DFT results

Task: estimate the r²SCAN-D4//ωB97X-D3(BJ) result for the gas-phase dissociative ionization e⁻ + Se(iPr)2 → Se(iPr) + iPr⁺ + 2 e⁻ (remark: not checked against measurements).
Answer: thermodynamic threshold energy at 0 K 9.74 eV

Task: estimate the rev-vdW-DF2//PBE0-D3(BJ) result for the gas-phase reaction Mo2O4F4 → 2 MoO2F2 (remark: not checked against measurements).
Answer: heat of dissociation at 298 K 36.8 kJ/mol

Q: What does PBEsol give for diffusion of aluminum-site tin via aluminum vacancies in wurtzite AlN (path: the lowest for long-range travel within one plane, charge -2) (remark: a rival form or path lies close; not checked against measurements)?
A: The volume of migration, defined as +∂Em/∂p is -0.3 Å3, the strain derivative of the migration barrier for biaxial strain in the (001) plane (tensile positive) is 20 meV/%, the min. dE_m/dε over orientations (uniaxial stress ∥ [100], tensile ε > 0) is -25 meV/% and the (∂Em/∂ε)_max over orientations, uniaxial stress along [100], tension positive is 28 meV/%.

Q: What does rev-vdW-DF2//r²SCAN+rVV10 give for an inhibitor layer of butylphosphonic acid (bound by BuPO3H2 → PC4H10O3* + ½ H2) on Mo(110) (clean surface) (surface cell area 1.54 nm²) (remark: r2SCAN+rVV10 missed its lab check on layers' densities and losses; its electronic state is in doubt)?
A: The θ_sat, until sites run out or further molecules gain over 2.0 eV less than the first is 5.2 molecules per nm².

Task: estimate the r²SCAN+rVV10 result for the reaction RuO4 → RuO4* (between the inhibitors) at a full inhibitor layer of butylphosphonic acid (bound by BuPO3H2 → PC4H10O3* + ½ H2; 5.4 per nm²), less one molecule per cell, on Cu(111) (clean surface) (surface cell area 1.48 nm²) (remark: not checked against measurements; the inhibitors move aside, over an unknown barrier; the reference layer relaxed to a lower form; the top may be a constrained point on the way into the layer).
Answer: TS energy relative to separated reactants -0.40 eV

Q: What does PBEsol ΔSCF on HSE06 geometries give for the mean line of the regular Si atoms inside the amorphous SiO2 on the channel's lower face in a stack of ZrO2/SiO2 on Si(001) (remark: one small model of the interface; the frozen core made Si's shifts 12% too large in test molecules; includes this model's interface dipole)?
A: The Si 2p CLS vs. mean BE inside the Si is 3.58 eV.

Task: estimate the r²SCAN+rVV10 result for one Mg atom on freestanding single-layer h-BN with an isolated N monovacancy (adsorption site on approach from below).
Answer: electrons lost by Mg according to Bader charge analysis 0.59 e, Hirshfeld magnetic moment of Mg 0.63 Bohr magnetons, total magnetisation 1 Bohr magnetons and d_min(Mg–B) 2.42 Å

Q: What does transition-state theory on ωB97M-V//r²SCAN+rVV10 give for the reaction C8H11O2Si* + H2 → C8H12O2Si + H* at a full inhibitor layer of trimethoxy(phenyl)silane (bound by SiPh(OMe)3 + H* → SiC8H11O2* + CH4O; 2.1 per nm²) on amorphous SiO2 with 4.1 OH per nm² (1.45 nm² cell, gas at 10 Pa) (remark: r2SCAN+rVV10 missed its lab check on layers' densities and losses; one patch of a glass that a learned potential made; the slab has a lower form)?
A: The Arrhenius activation energy of the reaction from the adsorbed state at 250 °C is 2.70 eV, the log10[k(250 °C)/s⁻¹] for the adsorbed precursor state reacting is -16.9, the log10(k_−1/s⁻¹) for the reverse step at 250 °C is -1.3, the Ea for desorption of the gaseous product (Arrhenius, 250 °C) is 0.74 eV, the log10 k in s⁻¹ for the product desorption step at 250 °C is 11.7 and the log10 of the probability of reaction per gas-surface collision at 250 °C is -29.3.

Task: estimate the r²SCAN ΔSCF on r²SCAN+rVV10 geometries result for a surface Rh atom (bonded to 9 Rh, and to N of the adsorbate; 0.1 Å above the adsorbate-free surface's top heavy atom) beside reacted SiH(NMe2)3 (split into C6H18N3Si (on Rh) and H (on Rh)) on bare Rh(111) slab (surface concentration Γ = 1.01 nm⁻²) (remark: its lab check passed, but had no case like this; other products may be lower).
Answer: Rh 3d5/2 core-level binding energy (CLBE, Fermi-level reference, aligned to one measured peak) 307.17 eV, rhodium 3d5/2 core-electron binding energy shift (ΔCEBE) from the same level in the substrate -0.05 eV, initial-state component of the Rh 3d5/2 binding energy shift with respect to the substrate line -0.22 eV and ΔBE_final(Rh 3d5/2) vs. substrate peak 0.17 eV

Task: estimate the PBEsol result for the point defect Sn_W in cubic W (Im-3m) (remark: this method missed its lab check).
Answer: formation energy change ΔE_form for a -1.5% hydrostatic change in cell volume 103 meV, formation energy change ΔE_form for a +1.5% hydrostatic change in cell volume -105 meV, formation energy shift under -2% in-plane biaxial strain on (110) 146 meV, formation energy shift under +2% in-plane biaxial strain on (110) -180 meV, ΔEf at -1% strain under uniaxial stress along [100] 22 meV and ΔEf at +1% strain under uniaxial stress along [100] -39 meV

Task: estimate the transition-state theory on rev-vdW-DF2//r²SCAN+rVV10 result for the reaction O-H* + MoO2Cl2 → O-MoO2Cl* + HCl (first ligand exchange) on amorphous InGaZnO4 with 6.9 OH per nm² (1.16 nm² cell) (remark: r2SCAN+rVV10 missed its lab check on barriers; one patch of a glass that a learned potential made; the products lie above the transition state).
Answer: log10 of the rate coefficient in s⁻¹ for crossing the barrier out of the adsorbed state at 100 °C 5.1, log10 of the rate coefficient in s⁻¹ for crossing the barrier out of the adsorbed state at 200 °C 6.7, log10 of the rate coefficient in s⁻¹ for crossing the barrier out of the adsorbed state at 300 °C 7.7 and log10 of the rate coefficient in s⁻¹ for crossing the barrier out of the adsorbed state at 400 °C 8.5

Task: estimate the r²SCAN+rVV10 result for an m-Hf0.5Zr0.5O2 (011) slab in vacuum (P21/c, 12 cation layers) (Hf planes alternating with Zr planes, no capping or adsorbates) (remark: not checked against measurements; the k-mesh can miss a band edge).
Answer: average ionization potential of the two surfaces 6.29 eV, mean electron affinity of the two faces 2.09 eV and calculated band gap (counting any surface states) 4.20 eV

Task: estimate the scalar-relativistic r²SCAN result for the F–Ru pair (neutral atoms, isolated) (energies in the center-of-mass system, collision at zero impact parameter, lowest state found) (remark: not checked against measurements).
Answer: turning-point distance for a collision energy of 1 eV 1.419 Å, turning-point distance for a collision energy of 3 eV 1.367 Å, turning-point distance for a collision energy of 10 eV 1.252 Å, turning-point distance for a collision energy of 30 eV 1.084 Å, turning-point distance for a collision energy of 100 eV 0.854 Å and turning-point distance for a collision energy of 300 eV 0.658 Å

Task: estimate the RPBE + dilute-defect thermodynamics result for the point defect v_Si in orthorhombic TiSi2 (Cmcm) (Wyckoff multiplicity 4, site symmetry m2m, lowest such form found) (remark: the same calculation in r2SCAN missed its lab check on diffusion in compounds).
Answer: apparent defect formation energy at 300 °C, stoichiometric composition 0.81 eV, apparent activation energy of defect formation at 300 °C for a 0.2 at.% Si excess 1.21 eV and apparent activation energy of defect formation at 300 °C for a 0.2 at.% Ti excess 0.05 eV

Task: estimate the HSE06//r²SCAN+rVV10 result for the removal of one surface atom as SiBr2(g) on initially unpassivated, dimerized silicon (100) in the buckled p(2×2) structure, after adsorbing 13.5 bromine atoms per nm² (1.18 nm² supercell) (remark: not checked against measurements; a rebuilt layer, which a real surface needn't reach; an upper bound).
Answer: ΔE_removal at the most favorable site found, with any ligands drawn from the surface 1.03 eV

Q: What does r2SCAN give for an isolated 1.43 nm thick (0001) slab of hexagonal MoP (P-6m2) (atomic layers: 9, termination: Mo on both faces) (remark: this method missed its lab check on elements' work functions)?
A: The work function Φ is 4.13 eV.

Q: What does r²SCAN ΔSCF on r²SCAN+rVV10 geometries give for a C atom (bonded to 3 H and N; one of 2 alike) of intact adsorbed HNMe2 on clean TiN(100) surface (surface concentration Γ = 0.86 nm⁻²) (remark: not checked against measurements; the hole is probably overscreened in this small cell)?
A: The core-level C 1s binding-energy shift (relative to C bonded to 3 H and N in gaseous HNMe2, after adding the adsorbate-free surface's work function) is -1.52 eV and the final-state (screening) part of the C 1s shift (relative to C bonded to 3 H and N in gaseous HNMe2, after adding the adsorbate-free surface's work function) is -2.37 eV.

Q: What does PBE0-D3(BJ)//ωB97X-D3(BJ) give for gaseous AuF2 (name: gold difluoride) (remark: not checked against measurements)?
A: The adiabatic ionization potential is 11.91 eV, the EA (vertical) is 3.96 eV and the vertical detachment energy of the anion is 4.40 eV.

Task: estimate the HSE06-D3(BJ)//r²SCAN+rVV10 result for the reaction Al* + 3 HCl(g) + PMe3(g) → Al vacancy holding 3 H + AlCl3(PMe3)(g) at a top Al atom (originally bonded to 3 O) on clean surface of amorphous Al2O3 (1.11 nm² supercell) (remark: not checked against measurements; one patch of a glass that a learned potential made).
Answer: net reaction energy per atom removed -3.75 eV

Q: What does r²SCAN+rVV10 give for 6.25 cat% La-doped t-ZrO2 (P42/nmc) with charge-compensating vacancies on 1.56% of the oxygen sites and dopants filling, one after another, neighboring cation layers normal to the polar-phase b axis (fully relaxed Zr30La2O63 supercell)?
A: The effective CN of La is 7.5, the mean bond distance of La to its bonded neighbours is 2.420 Å, the effective CN of Zr is 6.7, the mean bond distance of Zr to its bonded neighbours is 2.154 Å, the effective CN of O is 3.4 and the mean bond distance of O to its bonded neighbours is 2.163 Å.

Task: estimate the r²SCAN with spin–orbit coupling result for orthorhombic YNiGa (Pnma) (crystal structure from r2SCAN, cell edges b, a, c in order of increasing length).
Answer: Fermi velocity averaged over the Fermi surface 3.92 ×10⁵ m/s

Task: estimate the B2GP-PLYP-D3(BJ)//ωB97X-D3(BJ) result for the gas-phase electron–BiOF collision process yielding the BiF⁺ fragment ion, a neutral O atom and 2 free electrons (remark: not checked against measurements).
Answer: thermodynamic threshold energy at 0 K 12.06 eV

Task: estimate the r²SCAN with a full core hole result for an O atom (neighbours Ga at 1.95 Å (which has 3 O), Ga at 1.97 Å (5 O), Ga at 2.00 Å (4 O), Ga at 2.10 Å (5 O); 2.22 Å from the defect) at an O vacancy (charge 0; the missing O was bonded to 3 Ga; nearest metals Ga at 1.6 Å, Ga at 1.6 Å, Ga at 1.9 Å, Ga at 3.4 Å and Ga at 3.5 Å) in amorphous Ga2O3 (remark: such values missed their lab check; a learned potential made the glass).
Answer: oxygen K-edge absorption threshold shift ΔE relative to the same atom in the absence of the defect -0.94 eV and change in oxygen K-edge X-ray absorption centroid energy from that of the same atom without the defect -0.21 eV

Q: What does PBEsol on r²SCAN geometries give for the model's 52 O atoms bonded to three Hf in the amorphous HfO2 in a stack of amorphous HfO2 layer between (001)-oriented Ti3AlC electrodes (remark: atoms' shifts narrowly missed their lab check; one small model of the interface; the stack's own moments are left out; the shift's zero is unsure by a few tenths of an eV)?
A: The site-averaged initial-state O 1s XPS shift relative to the mean line 3 to 5.5 Å away from the metal in amorphous HfO2 is -0.06 eV, the O 1s ΔBE (initial state, min) vs. the a-HfO2 average at 3–5.5 Å from the metal is -0.66 eV and the maximum O 1s initial-state CLS with respect to the average line position 3–5.5 Å from the metal in a-HfO2 is 0.48 eV.

Q: What does r2SCAN give for an In atom (bonded to 5 O; 3.79 Å from the defect) at interstitial H (charge -1; as a hydroxyl; nearest metals Ga at 2.5 Å, In at 2.6 Å, In at 2.9 Å, Ga at 3.0 Å and In at 3.1 Å) in amorphous InGaO_x (In/Ga = 3/1) (remark: not checked against measurements; a learned potential made the glass; metals trap two of the electrons, and in HSE06 such forms are almost never as stable as charge +1; without the cell's charged background, about 0.2 eV higher per unit of positive charge; with the core hole its sign may differ)?
A: The In 1s binding energy shift in the initial-state approximation, relative to the In mean in the pristine film is 0.02 eV and the change in the atom's initial-state In 1s binding energy on introducing the defect is 0.07 eV.

Task: estimate the r²SCAN-D4//ωB97X-D3(BJ) result for gaseous RuMe (name: methylruthenium) (remark: not checked against measurements; a ground state's spin is unsure).
Answer: adiabatic ionization potential 7.46 eV

Task: estimate the harmonic transition-state theory on rev-vdW-DF2 result for the reaction MoF6* + H* → MoF5* + HF* on Mo/N-terminated β-Mo2N(001) (remark: this method missed its lab check on barriers; the saddle has no imaginary mode on a rigid slab; a lower path, on which other bonds change too, may exist).
Answer: lg(kf/s⁻¹) at 200 °C, site-normalised, unit coverages -1.6, lg(kf/s⁻¹) at 300 °C, site-normalised, unit coverages 0.5 and lg(kf/s⁻¹) at 400 °C, site-normalised, unit coverages 2.0

Q: What does ωB97M-V//ωB97X-D3(BJ) give for gaseous GaCl2(OSiH3) (name: dichloro(siloxo)gallium)?
A: The O 2p weight in the hole orbital created by vertical ionization is 49 %, the H 1s weight in the hole orbital created by vertical ionization is 35 %, the Si 3p weight in the hole orbital created by vertical ionization is 8 %, the Cl 3p weight in the hole orbital created by vertical ionization is 5 % and the RMS radius of the orbital vacated by vertical ionization is 1.8 Å.

Q: What does transition-state theory on optB88-vdW//r²SCAN+rVV10 give for the reaction Ru(tmm)(CO)3 → C7H5O3Ru* + H* (by C-H scission; Ru(tmm)(CO)3 = tricarbonyl(trimethylenemethane)ruthenium) at a full inhibitor layer of 1-hexyne (bound by BuCCH → C6H9* + ½ H2; 6.3 per nm²), less one molecule per cell, on Ru(0001) (clean surface) (lateral cell area 1.57 nm², under 10 Pa of gas) (remark: not checked against measurements; assumes that the H is carried off; with estimated vibrations)?
A: The common logarithm of the net per-site reaction rate in s⁻¹ at 150 °C, competition from other reactions ignored is -27.6, the common logarithm of the net per-site reaction rate in s⁻¹ at 250 °C, competition from other reactions ignored is -22.6 and the common logarithm of the net per-site reaction rate in s⁻¹ at 350 °C, competition from other reactions ignored is -19.1.

Task: estimate the HISS result for an O vacancy with added N near the interface of amorphous Al2O3 on amorphous InGa3Zn2O8 (0.4 Å into the amorphous Al2O3 from interface 2) (remark: one site in one model; one charge is only metastable; includes a wider rearrangement of the stack; the same calculation in HSE06 missed its lab check).
Answer: (+1/0) charge transition level above the VBM of amorphous InGa3Zn2O8 4.15 eV

Q: What does rev-vdW-DF2 give for Mo(C6H6)2 on clean RuO2(110) (coverage 0.85 per nm², reacted: split into MoC6H6 (on O and Ru) and C6H6 (unbound), 6 Mo-C bonds opened) (remark: the same calculation in r2SCAN+rVV10 missed its lab check; other products may be lower)?
A: The reactive adsorption energy from the gas (negative if exothermic) is -3.90 eV.

Task: estimate the optB88-vdW//rev-vdW-DF2 result for adsorbed CF3 on Co(0001) (remark: the same calculation in rev-vdW-DF2 missed its lab check).
Answer: reaction energy to form it from the gases HF, CH4 and H2 2.28 eV